Calculated properties

amorphous InGaZnO4, reaction Zn-O + H2S → Zn-SH + H-O of one molecule with one Zn-O bond, at one 1.92 Å bond picked as typical, with the attacked Zn bonded to 4 O, and the leaving O to 1 Ga, 1 Zn and 1 In at angles of 110° and 113° to the bond, with the molecule beside it, before it reacts / r2SCAN+rVV10 (remark: a learned potential made the glass; other bonds change too) / net Bader charge of the zinc atom under attack 1.19 e / atoms-in-molecules (AIM) net charge of the leaving oxygen -1.28 e / q_Bader(S of the molecule) 0.13 e / atoms-in-molecules (AIM) net charge of the transferred hydrogen 0.09 e
Zn2SiO4 (amorphous), reaction Zn-O + HF → Zn-F + H-O of one molecule with one Zn-O bond, at one 2.01 Å bond picked for a low transition state, with the attacked Zn bonded to 4 O, and the leaving O to 1 Si and 3 Zn at angles of 106°, 112° and 113° to the bond, in the product / r2SCAN+rVV10 (remark: a learned potential made the glass; other bonds change too; the molecule falls apart with no barrier) / net Bader charge of the zinc atom under attack 1.36 e / atoms-in-molecules (AIM) net charge of the leaving oxygen -1.47 e / q_Bader(F of the molecule) -0.77 e / atoms-in-molecules (AIM) net charge of the transferred hydrogen 0.70 e
ZnSnO3 (amorphous), reaction Zn-O + NH3 → Zn-NH2 + H-O of one molecule with one Zn-O bond, at one 1.92 Å bond picked for a low transition state, with the attacked Zn bonded to 4 O, and the leaving O to 2 Zn and 1 Sn at angles of 123° and 125° to the bond, before the molecule comes / r2SCAN+rVV10 (remark: a learned potential made the glass) / net Bader charge of the zinc atom under attack 1.29 e / atoms-in-molecules (AIM) net charge of the leaving oxygen -1.28 e